Calculated properties

HSE06 + spin-orbit coupling run on GeF2 [Pnma, No. 62], holes finished: thermopower at 600 K for a doping level of 1e+18 cm⁻³ = 775 μV/K, thermopower at 600 K for a doping level of 1e+19 cm⁻³ = 577 μV/K, thermopower at 600 K for a doping level of 1e+20 cm⁻³ = 381 μV/K, thermopower at 600 K for a doping level of 1e+21 cm⁻³ = 201 μV/K
r2SCAN + spin-orbit coupling run on Sr6CdSn(BO3)6 [R-3, No. 148], holes (remark: The holes are so heavy that they may hop rather than move in bands, which the calculation assumes) finished: thermopower at 600 K for a doping level of 1e+18 cm⁻³ = 823 μV/K, thermopower at 600 K for a doping level of 1e+19 cm⁻³ = 625 μV/K, thermopower at 600 K for a doping level of 1e+20 cm⁻³ = 426 μV/K, thermopower at 600 K for a doping level of 1e+21 cm⁻³ = 226 μV/K
HSE06 + spin-orbit coupling run on Ba7Cl2F12 [P-6], holes (remark: The holes are so heavy that they may hop rather than move in bands, which the calculation assumes) finished: thermopower at 600 K for a doping level of 1e+18 cm⁻³ = 724 μV/K, thermopower at 600 K for a doping level of 1e+19 cm⁻³ = 526 μV/K, thermopower at 600 K for a doping level of 1e+20 cm⁻³ = 327 μV/K, thermopower at 600 K for a doping level of 1e+21 cm⁻³ = 130 μV/K
r2SCAN + spin-orbit coupling run on Bi2O2S [Pnnm, No. 58], holes (remark: The undoped crystal's own electrons and holes change the coefficient by 10 μV/K or more up to 10¹⁸ per cm³ at 900 K, and the second set's often at heavier doping and lower temperature too. Those values hang on the gap, and on giving electrons and holes the same relaxation time. r2SCAN usually makes a gap too narrow. HSE06 gives these bands a gap of 1.25 eV) finished: thermopower at 600 K for a doping level of 1e+18 cm⁻³ = 739 μV/K, thermopower at 600 K for a doping level of 1e+19 cm⁻³ = 542 μV/K, thermopower at 600 K for a doping level of 1e+20 cm⁻³ = 349 μV/K, thermopower at 600 K for a doping level of 1e+21 cm⁻³ = 192 μV/K
HSE06 + spin-orbit coupling run on BaH2SiP4O14 [P-1], holes (remark: The holes are so heavy that they may hop rather than move in bands, which the calculation assumes) finished: thermopower at 600 K for a doping level of 1e+18 cm⁻³ = 803 μV/K, thermopower at 600 K for a doping level of 1e+19 cm⁻³ = 604 μV/K, thermopower at 600 K for a doping level of 1e+20 cm⁻³ = 406 μV/K, thermopower at 600 K for a doping level of 1e+21 cm⁻³ = 205 μV/K
r2SCAN + spin-orbit coupling run on CaNb2O4 [Pbcm, No. 57], holes finished: thermopower at 600 K for a doping level of 1e+18 cm⁻³ = 540 μV/K, thermopower at 600 K for a doping level of 1e+19 cm⁻³ = 344 μV/K, thermopower at 600 K for a doping level of 1e+20 cm⁻³ = 162 μV/K, thermopower at 600 K for a doping level of 1e+21 cm⁻³ = 51 μV/K
HSE06 + spin-orbit coupling run on Nb2NiRuSn2 [I-42d], holes finished: thermopower at 600 K for a doping level of 1e+18 cm⁻³ = 525 μV/K, thermopower at 600 K for a doping level of 1e+19 cm⁻³ = 428 μV/K, thermopower at 600 K for a doping level of 1e+20 cm⁻³ = 266 μV/K, thermopower at 600 K for a doping level of 1e+21 cm⁻³ = 157 μV/K
HSE06 + spin-orbit coupling run on Cu3PO4 [P-3m1, No. 164], holes finished: thermopower at 600 K for a doping level of 1e+18 cm⁻³ = 834 μV/K, thermopower at 600 K for a doping level of 1e+19 cm⁻³ = 636 μV/K, thermopower at 600 K for a doping level of 1e+20 cm⁻³ = 438 μV/K, thermopower at 600 K for a doping level of 1e+21 cm⁻³ = 242 μV/K
r2SCAN + spin-orbit coupling run on RbH2PO4·H2O [P21/c, No. 14], holes (remark: The holes are so heavy that they may hop rather than move in bands, which the calculation assumes) finished: thermopower at 600 K for a doping level of 1e+18 cm⁻³ = 856 μV/K, thermopower at 600 K for a doping level of 1e+19 cm⁻³ = 658 μV/K, thermopower at 600 K for a doping level of 1e+20 cm⁻³ = 460 μV/K, thermopower at 600 K for a doping level of 1e+21 cm⁻³ = 262 μV/K
HSE06 + spin-orbit coupling run on HgCdTe2 [P3m1], electrons finished: thermopower at 600 K for a doping level of 1e+18 cm⁻³ = -199 μV/K, thermopower at 600 K for a doping level of 1e+19 cm⁻³ = -79 μV/K
r2SCAN + spin-orbit coupling run on silinaite (NaLiSi2O5·2H2O), electrons finished: thermopower at 600 K for a doping level of 1e+18 cm⁻³ = -499 μV/K, thermopower at 600 K for a doping level of 1e+19 cm⁻³ = -303 μV/K, thermopower at 600 K for a doping level of 1e+20 cm⁻³ = -128 μV/K
HSE06 + spin-orbit coupling run on Ag2AlF5 [Immm, No. 71], electrons finished: thermopower at 600 K for a doping level of 1e+18 cm⁻³ = -514 μV/K, thermopower at 600 K for a doping level of 1e+19 cm⁻³ = -318 μV/K, thermopower at 600 K for a doping level of 1e+20 cm⁻³ = -139 μV/K
r2SCAN + spin-orbit coupling run on LiReO2F4 [P-421m, No. 113], electrons (remark: The electrons are so heavy that they may hop rather than move in bands, which the calculation assumes) finished: thermopower at 600 K for a doping level of 1e+18 cm⁻³ = -863 μV/K, thermopower at 600 K for a doping level of 1e+19 cm⁻³ = -664 μV/K, thermopower at 600 K for a doping level of 1e+20 cm⁻³ = -466 μV/K, thermopower at 600 K for a doping level of 1e+21 cm⁻³ = -265 μV/K
HSE06 + spin-orbit coupling run on C2H4N8O2Rb2 [P21/c], holes finished: thermopower at 600 K for a doping level of 1e+18 cm⁻³ = 754 μV/K, thermopower at 600 K for a doping level of 1e+19 cm⁻³ = 556 μV/K, thermopower at 600 K for a doping level of 1e+20 cm⁻³ = 356 μV/K, thermopower at 600 K for a doping level of 1e+21 cm⁻³ = 148 μV/K
r2SCAN + spin-orbit coupling run on SrLaMgNbO6 [I-4, No. 82], holes finished: thermopower at 600 K for a doping level of 1e+18 cm⁻³ = 822 μV/K, thermopower at 600 K for a doping level of 1e+19 cm⁻³ = 624 μV/K, thermopower at 600 K for a doping level of 1e+20 cm⁻³ = 427 μV/K, thermopower at 600 K for a doping level of 1e+21 cm⁻³ = 235 μV/K
r2SCAN + spin-orbit coupling run on DyBi2O4Cl [P4/mmm, No. 123], holes finished: thermopower at 600 K for a doping level of 1e+18 cm⁻³ = 696 μV/K, thermopower at 600 K for a doping level of 1e+19 cm⁻³ = 498 μV/K, thermopower at 600 K for a doping level of 1e+20 cm⁻³ = 305 μV/K, thermopower at 600 K for a doping level of 1e+21 cm⁻³ = 146 μV/K
r2SCAN + spin-orbit coupling run on YGaF6 [Fm-3m, No. 225], holes finished: thermopower at 600 K for a doping level of 1e+18 cm⁻³ = 880 μV/K, thermopower at 600 K for a doping level of 1e+19 cm⁻³ = 682 μV/K, thermopower at 600 K for a doping level of 1e+20 cm⁻³ = 484 μV/K, thermopower at 600 K for a doping level of 1e+21 cm⁻³ = 285 μV/K
r2SCAN + spin-orbit coupling run on Bi2Ge2O7 [C2/m, No. 12], holes finished: thermopower at 600 K for a doping level of 1e+18 cm⁻³ = 669 μV/K, thermopower at 600 K for a doping level of 1e+19 cm⁻³ = 471 μV/K, thermopower at 600 K for a doping level of 1e+20 cm⁻³ = 276 μV/K, thermopower at 600 K for a doping level of 1e+21 cm⁻³ = 109 μV/K
HSE06 + spin-orbit coupling run on ThSe2 [Pnma, No. 62], holes finished: thermopower at 600 K for a doping level of 1e+18 cm⁻³ = 564 μV/K, thermopower at 600 K for a doping level of 1e+19 cm⁻³ = 371 μV/K, thermopower at 600 K for a doping level of 1e+20 cm⁻³ = 207 μV/K, thermopower at 600 K for a doping level of 1e+21 cm⁻³ = 83 μV/K
HSE06 run on CsTbS2 [P63/mmc, No. 194], holes finished: thermopower at 600 K for a doping level of 1e+18 cm⁻³ = 702 μV/K, thermopower at 600 K for a doping level of 1e+19 cm⁻³ = 504 μV/K, thermopower at 600 K for a doping level of 1e+20 cm⁻³ = 308 μV/K, thermopower at 600 K for a doping level of 1e+21 cm⁻³ = 130 μV/K
r2SCAN + spin-orbit coupling run on Ba2Si3O8 [P21, No. 4], electrons finished: thermopower at 600 K for a doping level of 1e+18 cm⁻³ = -488 μV/K, thermopower at 600 K for a doping level of 1e+19 cm⁻³ = -292 μV/K, thermopower at 600 K for a doping level of 1e+20 cm⁻³ = -118 μV/K
HSE06 + spin-orbit coupling run on CuInTeS [I212121, No. 24], electrons finished: thermopower at 600 K for a doping level of 1e+18 cm⁻³ = -313 μV/K, thermopower at 600 K for a doping level of 1e+19 cm⁻³ = -144 μV/K, thermopower at 600 K for a doping level of 1e+20 cm⁻³ = -55 μV/K
r2SCAN + spin-orbit coupling run on AgAsO3 [R-3, No. 148], holes (remark: The undoped crystal's own electrons and holes change the coefficient by 10 μV/K or more up to 10¹⁹ per cm³ at 900 K, and the second set's often at heavier doping and lower temperature too. Those values hang on the gap, and on giving electrons and holes the same relaxation time. r2SCAN usually makes a gap too narrow. HSE06 gives these bands a gap of 2.17 eV) finished: thermopower at 600 K for a doping level of 1e+18 cm⁻³ = 803 μV/K, thermopower at 600 K for a doping level of 1e+19 cm⁻³ = 606 μV/K, thermopower at 600 K for a doping level of 1e+20 cm⁻³ = 408 μV/K, thermopower at 600 K for a doping level of 1e+21 cm⁻³ = 212 μV/K
HSE06 + spin-orbit coupling run on La3BiO6 [R-3, No. 148], electrons (remark: The electrons are so heavy that they may hop rather than move in bands, which the calculation assumes) finished: thermopower at 600 K for a doping level of 1e+18 cm⁻³ = -753 μV/K, thermopower at 600 K for a doping level of 1e+19 cm⁻³ = -554 μV/K, thermopower at 600 K for a doping level of 1e+20 cm⁻³ = -355 μV/K, thermopower at 600 K for a doping level of 1e+21 cm⁻³ = -144 μV/K
HSE06 + spin-orbit coupling run on LaBiOSe2 [P4/nmm, No. 129], electrons finished: thermopower at 600 K for a doping level of 1e+18 cm⁻³ = -272 μV/K, thermopower at 600 K for a doping level of 1e+19 cm⁻³ = -306 μV/K, thermopower at 600 K for a doping level of 1e+20 cm⁻³ = -123 μV/K
HSE06 + spin-orbit coupling run on YAgMo2O8 [C2/m, No. 12], electrons finished: thermopower at 600 K for a doping level of 1e+18 cm⁻³ = -741 μV/K, thermopower at 600 K for a doping level of 1e+19 cm⁻³ = -542 μV/K, thermopower at 600 K for a doping level of 1e+20 cm⁻³ = -345 μV/K, thermopower at 600 K for a doping level of 1e+21 cm⁻³ = -157 μV/K
HSE06 + spin-orbit coupling run on ZnTaO3 [P-1], holes finished: thermopower at 600 K for a doping level of 1e+18 cm⁻³ = 688 μV/K, thermopower at 600 K for a doping level of 1e+19 cm⁻³ = 490 μV/K, thermopower at 600 K for a doping level of 1e+20 cm⁻³ = 294 μV/K, thermopower at 600 K for a doping level of 1e+21 cm⁻³ = 124 μV/K
r2SCAN + spin-orbit coupling run on Cu2MgSiS4 [I-42m, No. 121], holes finished: thermopower at 600 K for a doping level of 1e+18 cm⁻³ = 736 μV/K, thermopower at 600 K for a doping level of 1e+19 cm⁻³ = 538 μV/K, thermopower at 600 K for a doping level of 1e+20 cm⁻³ = 346 μV/K, thermopower at 600 K for a doping level of 1e+21 cm⁻³ = 183 μV/K
r2SCAN + spin-orbit coupling run on LaMg2TaN4 [Pmn21, No. 31], electrons finished: thermopower at 600 K for a doping level of 1e+18 cm⁻³ = -512 μV/K, thermopower at 600 K for a doping level of 1e+19 cm⁻³ = -316 μV/K, thermopower at 600 K for a doping level of 1e+20 cm⁻³ = -138 μV/K, thermopower at 600 K for a doping level of 1e+21 cm⁻³ = -55 μV/K
HSE06 + spin-orbit coupling run on CaYCuTe2Se [Cmcm, No. 63], electrons finished: thermopower at 600 K for a doping level of 1e+18 cm⁻³ = -512 μV/K, thermopower at 600 K for a doping level of 1e+19 cm⁻³ = -315 μV/K, thermopower at 600 K for a doping level of 1e+20 cm⁻³ = -138 μV/K
HSE06 + spin-orbit coupling run on BaP2O6 [P212121, No. 19], holes (remark: The holes are so heavy that they may hop rather than move in bands, which the calculation assumes) finished: thermopower at 600 K for a doping level of 1e+18 cm⁻³ = 792 μV/K, thermopower at 600 K for a doping level of 1e+19 cm⁻³ = 594 μV/K, thermopower at 600 K for a doping level of 1e+20 cm⁻³ = 395 μV/K, thermopower at 600 K for a doping level of 1e+21 cm⁻³ = 195 μV/K
r2SCAN + spin-orbit coupling run on MgHgO2 [R-3m, No. 166], holes finished: thermopower at 600 K for a doping level of 1e+18 cm⁻³ = 760 μV/K, thermopower at 600 K for a doping level of 1e+19 cm⁻³ = 562 μV/K, thermopower at 600 K for a doping level of 1e+20 cm⁻³ = 369 μV/K, thermopower at 600 K for a doping level of 1e+21 cm⁻³ = 197 μV/K